{"formula": "trigonal intermetallic La5ZrZn6Sn6", "sg": "P3, trigonal", "case": "dopants far apart", "xc": "DFT-HSE06", "remark": "doubtful: it includes the strain energy of another functional's geometry", "pair interaction energy (negative = attractive) [eV]": -0.585}
{"formula": "tetragonal ordered Sr0.75Ca0.25S", "sg": "P4/mmm, tetragonal", "case": "(110) surface plane, 5.9 Å thick layer", "xc": "DFT-r2SCAN", "E_surf [J/m^2]": 0.45}
{"formula": "monoclinic intermetallic YPd2Zn5", "sg": "C2/m, monoclinic", "xc": "DFT-PBEsol", "cell volume per atom [Å³/atom]": 16.6}
{"formula": "tetragonal SrLa2S2F4", "sg": "I4/mmm, tetragonal", "case": "arsenic replacing sulfur (AsS), 1 out of 8", "xc": "r2SCAN+D3(BJ)", "remark": "doubtful: it includes the strain energy of another functional's geometry", "energy of substitution [eV]": 3.55}
{"formula": "CdIn4As4Se", "sg": "R3m", "case": "(11-20) surface, 6.5 Å film", "xc": "DFT (LDA)", "CBM depth below vacuum [eV]": 4.64}
{"formula": "cubic SrGeF6", "sg": "Fm-3m, cubic", "case": "(110) surface plane, 11.9 Å thick layer", "xc": "r2SCAN+SOC", "CBM depth below vacuum [eV]": 2.72}
{"formula": "monoclinic cadmium tin oxide (CdSn3O4)", "sg": "P2_1/m, monoclinic", "case": "nitrogen replacing oxygen (NO) (site 1 of 4), 1 out of 16", "xc": "r2SCAN+D3(BJ)", "lattice parameter along the a axis [Å]": 7.306, "b-axis lattice constant [Å]": 4.062, "c-axis length [Å]": 9.378, "average nearest-neighbor distance at the 4-coordinate dopant site [Å]": 2.154, "change in average atomic volume [%]": 0.158}
{"formula": "orthorhombic chromium gallium carbide (Cr3GaC)", "sg": "Cmcm, orthorhombic", "case": "(110) surface plane, 5.4 Å thick layer", "xc": "MACE-MPA-0 (machine-learned potential)", "E_surf [J/m^2]": 2.32}
{"formula": "Y2Ni4AlSi3", "sg": "P-4m2", "case": "neutral Si vacancy (4-fold site), 30-atom cell, from the pure elements", "xc": "r2SCAN+SOC", "remark": "doubtful: it includes the strain energy of another functional's geometry", "formation energy E_f [eV]": 3.51}
{"formula": "tetragonal intermetallic La2YNi", "sg": "P4mm, tetragonal", "case": "(110) surface plane, 7.4 Å thick layer", "xc": "DFT-HSE06", "computed bandgap [eV]": 0.00}
{"formula": "hexagonal scandium indium nitride (Sc2InN)", "sg": "P6_3/mmc, hexagonal", "case": "(10-10) surface plane, 8.4 Å thick layer", "xc": "DFT-HSE06", "electronic density of states near the Fermi level (within about 0.2 eV) [states/eV per atom]": 0.584}
{"formula": "hexagonal potassium zinc phosphide (KZnP)", "sg": "P6_3/mmc, hexagonal", "case": "(11-20) surface plane, 4.0 Å thick layer", "xc": "DFT-PBEsol", "E_surf [J/m^2]": 0.54}
{"formula": "tetragonal Ga2VPO8", "sg": "P-4, tetragonal", "xc": "DFT-HSE06", "lattice parameter along the a axis [Å]": 5.177, "c-axis length [Å]": 7.775, "mass per unit volume [g/cm^3]": 2.784, "mean nearest-neighbor separation [Å]": 1.644, "mean separation ⟨d⟩ between vanadium and its 4 closest neighbors [Å]": 1.691}
{"formula": "tetragonal Sc4AsTe3", "sg": "I4/mmm, tetragonal", "xc": "DFT-r2SCAN", "cell volume per atom [Å³/atom]": 24.4}
{"formula": "Cr3N2", "case": "(0001) film, about 7 Å thick", "xc": "HSE03", "work function φ [eV]": 5.68}
{"formula": "hexagonal intermetallic Ti3Pd2PtIn3", "sg": "P-62m, hexagonal", "xc": "BEEF-vdW", "heat of formation [eV per atom]": -0.39}